DFT results

When W4S3Se5 (P3m1) (+2.4% biaxial strain in the (0001) plane) is calculated with rVV10, the energy relative to the unstrained cell is 15.96 meV/atom and the mean in-plane stress, positive in tension is 5.056 GPa.

When Mg3RhGa2 (Immm) (-2% uniaxial strain along [100]) is calculated with MACE-MPA-0 (machine-learned potential) (remark: doubtful: it relaxed to a cell whose proportions differ from the given one's by over 8%), the energy relative to the unstrained cell is 1.497 meV/atom and the uniaxial stress, positive in tension is -1.390 GPa.

We ran MACE-MPA-0 (machine-learned potential) on Cu3Au-type Ni$_3$In (+1% strain applied along the [110] axis) and found that its energy relative to the unstrained cell is 0.752 meV/atom and its uniaxial stress, positive in tension is 1.800 GPa.

We ran DFT-PBEsol on ZnO ((10-10) biaxial strain, ε = -0.8%) and found that its energy relative to the unstrained cell is 1.163 meV/atom and its mean in-plane stress, positive in tension is -1.444 GPa.

We ran DFT (LDA) on CdI2-type SiS$_2$ ((0001) biaxial strain, ε = -1.5%) and found that its energy relative to the unstrained cell is 6.502 meV/atom and its mean in-plane stress, positive in tension is -4.089 GPa.

We ran rMS-RPBEl on Ag2InBS4 (I-4) (+3% biaxial strain in the (001) plane) and found that its energy relative to the unstrained cell is 6.784 meV/atom and its mean in-plane stress, positive in tension is 1.749 GPa.

We ran rVV10 on rhombohedral Sb2Te3 (R-3m) (+3.6% shear strain between [11-20] and [0001]) and found that its energy relative to the unstrained cell is 3.662 meV/atom and its shear stress is 0.930 GPa.

We ran MACE-MPA-0 (machine-learned potential) on monoclinic BaPd$_2$Sn$_2$ (C2/m) (ε = +2.4% along [100], all other strain components zero) and found that its energy relative to the unstrained cell is 3.046 meV/atom and its uniaxial stress, positive in tension is 1.493 GPa.

When orthorhombic CaO$_3$ (Aea2) ((001) biaxial strain, ε = +1.5%) is calculated with DFT-r2SCAN, the energy relative to the unstrained cell is 2.250 meV/atom and the mean in-plane stress, positive in tension is 2.011 GPa.

We ran rigid-ion Morse (force field) on MgAl$_2$O$_4$ spinel (Fd-3m) (ε = +2% along [110], all other strain components zero) and found that its energy relative to the unstrained cell is 3.927 meV/atom and its uniaxial stress, positive in tension is 6.578 GPa.

When trigonal InGa$_3$Te$_3$S (P3m1) ((0001) biaxial strain, ε = -2%) is calculated with PET-OMAD-S+D3(BJ) (machine-learned potential), the energy relative to the unstrained cell is 6.621 meV/atom and the mean in-plane stress, positive in tension is -2.029 GPa.

When cubic Si (Ia-3) ((001) biaxial strain, ε = -2.4%) is calculated with vdW-DF2, the energy relative to the unstrained cell is 13.91 meV/atom and the mean in-plane stress, positive in tension is -4.778 GPa.

We ran DFT-PBEsol on orthorhombic Al$_3$BP$_3$As (Pmm2) ((001) biaxial strain, ε = +0.5%) and found that its energy relative to the unstrained cell is 0.415 meV/atom and its mean in-plane stress, positive in tension is 0.738 GPa.

We ran TPSS on rhombohedral BaTiO3 (R3m) (+0.8% biaxial strain in the (11-20) plane) and found that its energy relative to the unstrained cell is 1.005 meV/atom and its mean in-plane stress, positive in tension is 2.144 GPa.

We ran DFT (LDA) on orthorhombic LaScO$_3$ (Pnma) ((001) biaxial strain, ε = +1.6%) and found that its energy relative to the unstrained cell is 5.138 meV/atom and its mean in-plane stress, positive in tension is 4.194 GPa.

When rhombohedral PbHfO$_3$ (R3m) ((0001) biaxial strain, ε = -1.5%) is calculated with PET-OMat-S+D3(BJ) (machine-learned potential), the energy relative to the unstrained cell is 5.791 meV/atom and the mean in-plane stress, positive in tension is -4.352 GPa.